Computed values

According to r2SCAN, for one domain at 0 K, BeCdSe2 (space group #33) has a magnitude of the longitudinal piezoelectric coefficient d_33 along c of 1.7 pC/N.
According to DD-RSH-CAM with spin-orbit coupling, Zn2TaN3 (space group Cmc21) has a calculated difference between the lowest direct and fundamental band gaps (E_dir − E_g) in DD-RSH-CAM of 0.04 eV.
At the r2SCAN, with independent particles level, full-Heusler Fe2SiV shows an extinction coefficient k of the film at 365 nm of 3.42 and a real part of the film's complex refractive index at 365 nm of 2.58.
At the r2SCAN+rVV10 level, Bi4GaTe7 (space group P-3m1) shows a density of 7.50 g/cm^3, a formation energy ΔE_cp relative to the most competing phases of 54 meV atom⁻¹, an atomization energy per atom of 2.80 eV/atom and a DOS at the Fermi level of 0.39 per eV per atom.
At the GGA-PBEsol level, NiPd2Te2 (space group Ibam) shows an incompressibility of 114 GPa.
According to r²SCAN, Ta4C3 (space group R3m) has an unscreened plasma frequency ω_p from the r²SCAN functional of 2.00 eV, a ρ(300 K) for 8 nm × 8 nm wire from r2SCAN of 100.3 micro-ohm cm, a Ziman resistivity ρ_e-ph at T = 77 K (r²SCAN) of 8.36 micro-ohm cm, a τ_Drude (300 K, r2SCAN) of 18.9 fs, a temperature coefficient of resistivity (TCR) due to electron-phonon scattering at 300 K, calculated with r2SCAN of 0.426 % per K and a resistivity anisotropy ρ_max/ρ_min (r2SCAN) of 1.45.
In the lab, PbSe (Fm-3m) shows a formation enthalpy of -100 kJ/mol (cubic, 298 K). According to r2SCAN+rVV10, rock salt lead selenide has a ΔH_f of -0.7 eV/atom.
At the Boltzmann equation in r2SCAN, with Mg's mass set to 200.6 level, HgMgTe2 (space group #160) (temperature: 300, mass of: Mg, mass: 200.6) shows a coherence fraction κ_C/(κ_P + κ_C) at 300 K from r2SCAN BTE calculations with one element's mass modified of 4.00 %, a r2SCAN BTE 4ph share of heat-carrying phonon scattering at T = 300 K with mass substitution on one element of 42.0 %, a mean free path above which phonons carry half of the heat at 300 K (Boltzmann transport equation, r²SCAN, altered mass for one element) of 43.5 nm, a lattice thermal conductivity along the a axis at 300 K from the Boltzmann transport equation in r2SCAN with the atomic mass of one element changed of 1.77 W/mK, a b-axis lattice thermal conductivity at 300 K (BTE, r2SCAN) with the atomic mass of one element changed of 1.77 W/mK and a κ_L along c at 300 K (r2SCAN BTE, mass of one atomic species changed) of 1.62 W/mK.
At the optB86b-vdW level, Sb3Te6Y (space group #160) shows a calculated minimum direct energy gap of 0.34 eV.
According to r²SCAN, NbRh7 (space group #225) has a ΔH_f of -0.3 eV/atom.
According to r²SCAN, a (121) slab of BiNbO4 (bismuth niobate) (space group #52) has a specific surface energy of 0.7 J/m^2.
According to r²SCAN, C3Nb2Zr (space group #164) (spin-orbit: if heavy) has a r2SCAN logarithmically averaged phonon energy ħω_log, with the spin-orbit coupling correction if any of 29.0 meV, a clean-limit London penetration depth (r2SCAN, with any spin-orbit correction) of 48 nm, a clean-limit coherence length (r2SCAN, with any SOC correction) of 65 nm, a relative width of the superconducting gap distribution on the Fermi surface in r2SCAN, with any spin-orbit coupling correction of 19 %, a λ⟨ω²⟩ (r2SCAN, with any SOC correction) of 1235 meV² and a J_d (clean limit) of 67.7 MA/cm².
According to HSE06, MnO5V2 (space group #63) has a calculated minimum direct energy gap of 3.52 eV.
At the HSE06 level, AlIO6Pb (space group #149) shows a calculated band gap E_g of 3.3 eV.
At the AMSET without the carriers' screening of phonons (r2SCAN's bands fitted to HSE06's, with spin-orbit coupling) level, S2Sb (space group #4) shows a hole mobility at 600 K (AMSET) of 8 cm²/Vs, a p-type PF_max (AMSET, 600 K) of 4.7 μW/(cm K²), a Seebeck coefficient calculated with AMSET at 600 K and a hole concentration of 10¹⁹ cm⁻³ of 392 μV K⁻¹, a peak p-type ZT at 600 K with an assumed lattice thermal conductivity of 0.24, an AMSET-calculated p-type mobility at 600 K along the axis with the second-highest mobility of 6 cm²/Vs and a Fröhlich scattering rate for holes in the pristine material at 600 K of 227.0 per ps.
At the HSE06 level, chalcopyrite copper aluminum disulfide (temperature: 300) shows a lattice part of the thermal conductivity parallel to c at 300 K (Boltzmann transport theory, HSE06 hybrid DFT) of 6.15 W/mK.
At the the Bethe-Salpeter equation (on r2SCAN's bands) level, Na2TeO4 (sodium tellurate) (space group #14) shows a S_1 exciton binding energy (BSE) of 1.215 eV, a singlet–triplet exchange splitting of the lowest exciton of 239.2 meV, a f_osc (first bright exciton, optimal polarization) of 2.2 per nm³, a total oscillator strength per unit volume of the lowest-energy bright exciton of 0.73 per nm³, a splitting between the lowest singlet and the first non-dark singlet of 98 meV and an energy offset ΔE of the lowest optically bright exciton from the lowest singlet state of 800 meV.
According to r²SCAN, a (021) slab of BLu3O6 (space group #36) (remark: may be polar) has a specific surface energy of 1.6 J/m^2.
According to G₀W₀@r2SCAN, GePt5Zn (space group #123) has a G0W0 electron lifetime at 2 eV of 10.0 fs, a G₀W₀ IMFP for 2 eV electrons of 7.8 nm, a G₀W₀ IMFP for 5 eV electrons of 2.69 nm, a hot-hole lifetime at 2 eV (G0W0) of 3.8 fs and a G0W0 hole inelastic mean free path at 2 eV of 1.1 nm.
According to Boltzmann equation in r2SCAN, CoO6Pt3 (space group #65) has a Wigner coherence term as a fraction of the total lattice thermal conductivity at 300 K (r2SCAN, Boltzmann transport) of 0.73 % and a mean fractional phonon linewidth ⟨Γ/ω⟩ at T = 300 K from r²SCAN of 1.0 %.
At the r2SCAN with the coupling to phonons level, Th3P4-type La3S4 shows an electronic heat capacity coefficient γ_el (r2SCAN functional) of 49.05 mJ/(mol K²).
At the PBE0 level, BaO10Si3Y2 (space group #11) shows a total magnetic moment per atom of 0.0 μB/atom.
According to r²SCAN, B5Ca3La3O15 (space group #186) has a density of 4.50 g/cm^3, a formation energy ΔE_cp relative to the most competing phases of -11 meV atom⁻¹ and an atomization energy per atom of 6.79 eV/atom.
According to r²SCAN, InMg2O6Sb (space group #146) has a r2SCAN phonon thermal conductivity in the a direction at 300 K from Boltzmann transport theory of 11.20 W/mK, a lattice thermal cond. κ_latt ∥ b (T = 300 K, r2SCAN, Boltzmann eq.) of 11.20 W/mK, a lattice thermal conductivity κ_L in the c direction at 300 K from the phonon BTE with the r2SCAN functional of 12.32 W/mK, a phonon mean free path at 50% cumulative lattice thermal conductivity at 300 K (BTE, r2SCAN) of 79.1 nm, an isotopically pure average lattice thermal conductivity at 300 K (r2SCAN, BTE) of 11.64 W/mK and a 4ph scattering rate Γ_4ph normalised by the total rate for heat-carrying modes at 300 K (BTE with r2SCAN force constants) of 3.0 %.